Computed values

Task: estimate the hybrid DFT (HSE06) result for a neutral Cd-on-Ni antisite in CdNiF6 [R-3] (32 atoms/cell).
Answer: computed largest eigenvalue gap in the neighborhood of the Fermi level 1.794 eV, computed energy of the lowest unoccupied state relative to the highest occupied state 1.703 eV, cell spin magnetic moment 2 Bohr magnetons and largest on-site spin moment 0.313 Bohr magnetons

Q: What does r2SCAN+rVV10 give for a nanosheet of tellurium(VI) oxide [C2/m] (number of layers: 2)?
A: The conduction band minimum below the vacuum level is 6.34 eV.

Task: estimate the TM result for L12 Ni3Sn [Pm-3m].
Answer: electronic density of states near the Fermi level (within about 0.4 eV) 0.813 states/eV per atom

Q: What does hybrid DFT (HSE06) give for Co substituting for Ni in SrNiO3 [Pm-3m] (1 in 8) (remark: doubtful)?
A: The electronic density of states near the Fermi level (within about 0.4 eV) is 0.217 states/eV per atom, the spin polarization around the Fermi energy is 84.24 %, the cell spin magnetic moment is 5 Bohr magnetons and the largest on-site spin moment is 3.186 Bohr magnetons.

Task: estimate the DFT (PBEsol) result for Mo3Ti2 [R-3m].
Answer: electronic density of states near the Fermi level (within about 0.2 eV) 0.959 states/eV per atom

Q: What does PET-OMat-S (machine-learned potential) give for a neutral V vacancy in V2Fe3Ge [P63/mmc] (36-atom cell, from the pure elements)?
A: The formation energy E_f is 2.58 eV.

Q: What does SevenNet-0 (machine-learned potential) give for Cu4Sc2Lu2O4Se3S [I4mm] (remark: doubtful: the cell and its end members may not have kept one structure)?
A: The LuScCu2O2Se2–LuScCu2O2S2 mixing energy (P4mm endmembers as reference) is 2.144 meV/atom.

Task: estimate the DFT-LDA result for the (110) surface of Au2ScMg [Fm-3m] (14.0-Å-thick slab) (remark: doubtful: it includes the strain energy of another functional's geometry).
Answer: E_surf 1.28 J/m^2

Task: estimate the hybrid DFT (HSE06) result for BaCa4TeSe4 [C2/m].
Answer: crystal density 4.179 g/cm³, avg. NN distance r_NN 3.017 Å, a-axis lattice constant 14.51 Å, cell parameter along the b axis 4.357 Å, c-axis lattice parameter 10.70 Å and lattice angle β of the conventional cell 119.5 °

Task: estimate the DFT (PBEsol) result for the (100) surface of RhLaGeO [P4/nmm] (8.2-Å-thick slab) (remark: doubtful).
Answer: electronic density of states near the Fermi level (within about 0.2 eV) 0.387 states/eV per atom

Task: estimate the SCAN+rVV10 result for CeO [Fm-3m].
Answer: electronic density of states near the Fermi level (within about 0.2 eV) 0.839 states/eV per atom and average band velocity magnitude at E_F 2.282 10⁵ m/s

Task: estimate the r2SCAN+rVV10 result for the (11-20) surface of VMnKF6 [P312] (10.9-Å-thick slab).
Answer: IP 5.29 eV